Computed values

DFT (r2SCAN) gives Mg4SnZnO6 (P-3m1) a harmonic mean of the directional hole effective masses of 1.143 m0 and an optical transition energy (median) of 2.324 eV. DFT-PBEsol predicts that Nb5 Ti2 (R-3m, #166) has a C33 of 211.0 GPa, a C44 of 42.19 GPa, a VRH Poisson's ratio of 0.389, a longitudinal wave speed cL in a polycrystal of 5.266 km/s, a transverse wave speed cT in a polycrystalline solid of 2.243 km/s and a θD^el of 292.5 K. DFT (LDA) gives C4 Nb1 Ti4 (I4/m, #87) a volume of 11 Å3/atom. DFT (r2SCAN) predicts that Hf1 Ni5 (Cmmm, #65) ((100) biaxial strain, ε = -1.5%) has a lattice parameter a of 3.712 Å, a cell length b of 10.55 Å, a c-axis lattice parameter of 3.599 Å, a mass density of 11.12 g/cc, an average nearest-neighbor distance of 2.467 Å and a shortest center-to-vertex distance in the Hf coordination polyhedron of 2.580 Å. r2SCAN+D3(BJ) gives Mo2 S5 Te1 W1 (P3m1, #156) ((0001) biaxial strain, ε = -0.5%) a lowest optical-branch frequency at the BZ center (negative for an imaginary mode) of 22.48 cm⁻¹. DFT-PBEsol gives FrKBr2 (R-3m) a ΔHf of -1.8 eV/atom. hybrid DFT (HSE06) gives Mg1 Nb2 Ru3 (P4/mmm, #123) a ΔHf of -0.5 eV/atom. r2SCAN+SOC predicts that Ag1 Cl4 Cs5 (I4/mmm, #139) (-0.8% uniaxial deformation along [001]) has a volume of 45 Å3/atom.